{"formula": "InTaO4", "sg": "Cmmm", "case": "on the lattice of InVO4", "xc": "GGA-PBEsol", "calculated VBM–CBM gap [eV]": 2.58}
{"formula": "WMoS2Te2", "sg": "P3m1, #156", "case": "+6.75% shear strain between [1-100] and [11-20]", "xc": "GW (G0W0@PBE)", "remark": "doubtful: the k-points may have missed a band edge, or a crossing of bands", "calculated VBM–CBM gap [eV]": 0.64}
{"formula": "LiMgAuSn", "sg": "F-43m", "xc": "SCAN", "calculated VBM–CBM gap [eV]": 0.00}
{"formula": "YCu2GaO4", "sg": "P-3m1, #164", "case": "on the lattice of ScCu2GaO4", "xc": "mBJ", "calculated VBM–CBM gap [eV]": 1.55}
{"formula": "SrSnTi2O6", "sg": "P4/mmm, #123", "case": "at 4 GPa", "xc": "HSE", "calculated VBM–CBM gap [eV]": 2.51}
{"formula": "SnSi2CGe2", "sg": "P3m1, #156", "case": "+2% biaxial strain in the (0001) plane, other dimensions held", "xc": "HSE", "calculated VBM–CBM gap [eV]": 0.00}
{"formula": "cubic potassium niobium oxide", "xc": "HSE06@PBE", "remark": "doubtful: the k-mesh, or the interpolation on it, may be too coarse", "calculated VBM–CBM gap [eV]": 3.43}
{"formula": "ZrPtSe4", "case": "sheet", "xc": "HSE06@PBE", "calculated VBM–CBM gap [eV]": 0.65}
{"formula": "GeSi3O8", "sg": "P321", "case": "P321 order with 12% unlike pairs", "xc": "WC", "calculated VBM–CBM gap [eV]": 3.87}
{"formula": "VMoGe4", "sg": "P2_1/m, #11", "xc": "LDA", "calculated VBM–CBM gap [eV]": 0.00}
{"formula": "cubic spinel cadmium orthostannate", "xc": "GGA-PBE", "calculated VBM–CBM gap [eV]": 0.15}
{"formula": "ZnO (zinc(II) oxide)", "xc": "TPSS", "calculated VBM–CBM gap [eV]": 0.92, "expt.": "band gap 3.35 eV (hexagonal)"}